DFT results

| Formula | Space group | System | Method | Remark | Result |
|---|---|---|---|---|---|
| Ge3Si | Pmc21 | - | r2SCAN | - | lattice parameter a 3.947 Å; unit-cell edge length b 6.837 Å; c 6.525 Å |
| ordered Hf0.25Zr0.75N | P4/mmm | - | PET-OMAD-S (machine-learned potential) | - | compression modulus 251 GPa |
| ordered Hg0.5Zn0.5O | I-42d | (110) slab, slab thickness = 8.8 Å | vdW-DF3-opt1 | - | IP 6.32 eV |
| BiSn2In9 | P4/mmm | point defect Sn_{In}× (site 2 of 4), pure-element reservoirs, 24-atom supercell | PET-OMat-S (machine-learned potential) | doubtful: it relaxed to a cell whose proportions differ from the given one's by over 8% | ΔE_f 0.00 eV |
| Al2Ta3C | P4_132 | (001) slab, slab thickness = 5.3 Å | PBEsol | - | WF 4.00 eV |
| Cu5Pd5B2 | F-43m | point defect V_{Cu}× (14-fold site), supercell size: 24 atoms | BEEF-vdW | - | average DOS within approximately ±0.4 eV of the Fermi level 0.342 states/eV per atom |
| Ag3PSe4 | Pmn2_1 | point defect Bi_{P}, substitution level 1/4 | PET-OMat-S (machine-learned potential) | - | substitution energy E_sub 0.57 eV |
| Ni4ZrTiHfSi4 | Imm2 | - | PBEsol | - | v_t (polycrystal) 3.943 km s⁻¹; elastic Debye temperature θ_D 548.2 K |
| MgIn2VO6 | R3 | neutral V-on-Mg antisite, 40-atom cell, from the pure elements | LDA | doubtful: it includes the strain energy of another functional's geometry | ΔE_f 1.55 eV |
| CaH2F4 | Fddd | neutral F vacancy, 28-atom cell | r2SCAN | - | net spin magnetic moment per cell 0.999 μB |
| Sc8B15C | P-6m2 | - | HISS | - | average DOS within approximately ±0.4 eV of the Fermi level 0.208 states/eV per atom |
| In2Ni4Sr | I4/mcm | (101) slab, slab thickness = 8.3 Å | r2SCAN+rVV10 | - | average DOS within approximately ±0.2 eV of the Fermi level 0.801 states/eV per atom |
| PdK2S2 | Immm | (100) slab, slab thickness = 9.0 Å | r2SCAN | - | WF 2.70 eV |
| ZrNiGa | P-62m | (10-10) surface, 17.7 Å film | PBEsol | - | average DOS within approximately ±0.2 eV of the Fermi level 0.598 states/eV per atom |
| Cs2NH5 | Cm | (010) slab, slab thickness = 10.9 Å | BLYP+D3(BJ) | - | γ_surf 0.29 J/m² |
| scheelite-type barium tungstate | - | point defect Zr_{Ba}, substitution level 1/4 | DSH | - | calculated maximum gap around the Fermi energy 3.857 eV; calculated occupied-unoccupied gap 1.615 eV |